Simulation summary

PBEsol on HSE06 geometries run on rutile TiO2 (P42/mnm), oxygen-site vacancy, charge 0, spin 1, about C1 symmetry, nucleus: Ti with 6 O at 1.98 to 2.05 Å, 5.45 Å from the atom with the most spin (remark: hardly checked against measurements for such a metal; the orbital term is left out, and may be large) finished: dipolar hyperfine constant T for ⁴⁷Ti (A∥ = a_iso + 2T) = 3.38 MHz
HSE06 run on β-Si3N4 (P63/m), Ti on Si's site next to a vacancy of N, charge 0, spin 1/2, on the N site with 3 Si at a mean 1.73 Å, about Cs symmetry, nucleus: Ti with 4 N at 1.91 to 2.75 Å, part of the defect and with the most spin (remark: transition-metal guests' couplings missed their lab check; the orbital term is left out, and may be large) finished: dipolar hyperfine constant T for ⁴⁷Ti (A∥ = a_iso + 2T) = -9.32 MHz
r2SCAN on HSE06 geometries run on monoclinic ZrO2 (P21/c), titanium at the zirconium position, charge +2, spin 1, about C1 symmetry, nucleus: Ti with 7 O at 1.89 to 2.17 Å, part of the defect, 2.11 Å from the atom with the most spin (remark: transition-metal guests' couplings missed their lab check; a lower, rearranged state exists; the orbital term is left out, and may be large; in a test radical the isotropic part was over 25% off the all-electron value) finished: dipolar hyperfine constant T for ⁴⁷Ti (A∥ = a_iso + 2T) = -0.07 MHz
PBEsol on HSE06 geometries run on wurtzite GaN (P63mc), interstitial titanium, charge +2, spin 1, about C3v symmetry, nucleus: Ti with 6 N at 2.12 to 2.34 Å and 6 Ga at 2.34 to 2.65 Å, part of the defect and with the most spin (remark: transition-metal guests' couplings missed their lab check; the orbital term is left out, and may be large) finished: dipolar hyperfine constant T for ⁴⁷Ti (A∥ = a_iso + 2T) = 3.75 MHz
PBEsol on HSE06 geometries run on diamond cubic Si (Fd-3m), interstitial Ti, charge +1, spin 3/2, about Td symmetry, nucleus: Ti with 10 Si at 2.47 to 2.77 Å, part of the defect and with the most spin (remark: transition-metal guests' couplings missed their lab check; the orbital term is left out, and may be large) finished: dipolar hyperfine constant T for ⁴⁷Ti (A∥ = a_iso + 2T) = 0.00 MHz
r2SCAN on HSE06 geometries run on 4H-SiC (P63mc), vacancy-titanium pair (V(C)–Ti(Si)), 4H polytype, charge -1, spin 1/2, on the hexagonal site of C and the quasi-cubic site of Si, about Cs symmetry, nucleus: Ti with 3 C at 2.07 to 2.19 Å and 1 Si at 2.63 Å, part of the defect and with the most spin (remark: transition-metal guests' couplings missed their lab check; the orbital term is left out, and may be large; in a test radical the isotropic part was over 25% off the all-electron value) finished: dipolar hyperfine constant T for ⁴⁷Ti (A∥ = a_iso + 2T) = -8.20 MHz
HSE06 run on monoclinic HfO2 (P21/c), vacancy-titanium pair (V(O)–Ti(Hf)), charge +1, spin 1/2, on the O site with 3 Hf at a mean 2.08 Å, about C1 symmetry, nucleus: Ti with 6 O at 1.96 to 2.28 Å, part of the defect and with the most spin (remark: transition-metal guests' couplings missed their lab check; the orbital term is left out, and may be large) finished: dipolar hyperfine constant T for ⁴⁷Ti (A∥ = a_iso + 2T) = 16.5 MHz
PBEsol on HSE06 geometries run on ordered Hf0.5Zr0.5O2 (Pc), titanium at the hafnium position, polar orthorhombic phase, Hf and Zr in alternate (001) planes, charge -2, spin 1, about C1 symmetry, nucleus: Ti with 7 O at 2.15 to 2.41 Å, part of the defect and with the most spin (remark: transition-metal guests' couplings missed their lab check; the orbital term is left out, and may be large) finished: dipolar hyperfine constant T for ⁴⁷Ti (A∥ = a_iso + 2T) = -1.84 MHz